Computed values

Within r²SCAN on r²SCAN+rVV10 geometries, an unsupported 8-cation-layer (011) slab cleaved from ferroelectric o-HfO2 (Pca21) (c as the polar axis, biaxial strain of +1.5%, OH⁻/H⁺ adsorbed on the positive/negative polar surfaces, 1 each per 38 Å²) (remark: not checked against measurements) is found to have a surface energy (mean of both faces, relative to the equally strained crystal and free H2O at 0 K) of 1.26 J/m², an energy relative to the bulk monoclinic (P21/c) phase without strain and free H2O at 0 K of 448.9 meV per cation, an energy of the equally strained crystal that it was cut from relative to the bulk monoclinic (P21/c) phase without strain of 73.6 meV per cation and an energy change from the bare film (per pair of charges put on the faces, taking up H2O, negative if favorable) of -2.703 eV.